{"compound": "α-cristobalite SiO2(101) with 4.9 single silanols per nm²", "system": "band of the rock of CH3 bonded to N (mixed with the antisymmetric N-C stretch of CH3 bonded to N; torsion of OH bonded to Si; the 2nd highest in wavenumber of 3 such; 9 modes per cell) at the reacting site after the step Hf-O-H* + Hf(NMe2)4 → Hf-O-Hf(NMe2)3* + HNMe2 (earlier: HfCl4 binds at O-H and loses Cl as HCl, then H2O replaces the grafted group's Cl with OH, releasing HCl (three times)), 1.6 nm² cell", "method": "r2SCAN+rVV10", "remark": "the product may have lower forms", "relative weight of the specified vibration in the band [%]": 72}